Simulation summary

MgI2 (Fd-3m) by PBEsol's harmonic phonons, and in part a learned potential's expansion of a structure that it relaxed and DFT didn't -> zero-point shift of the gap -132 meV, shift of the gap at 300 K from the static crystal's -252 meV, change of the gap with temperature near 300 K -0.603 meV/K
half-Heusler LiMgBi (F-43m) by PBEsol's harmonic phonons, and in part a learned potential's expansion of a structure that it relaxed and DFT didn't -> zero-point shift of the gap -69 meV, shift of the gap at 300 K from the static crystal's -153 meV, change of the gap with temperature near 300 K -0.402 meV/K